We ran DFT (r2SCAN) on Ni at the Σ9 (221)[1-10] symmetric tilt boundary in face-centred cubic Cu (1.3 solutes per nm² of boundary) (remark: this method missed its lab check; the solute's site lies off the boundary plane) and found that its segregation energy at the most favorable segregation site, referenced to the lowest-energy bulk Cu site (negative means segregation is favorable) is 0.00 eV.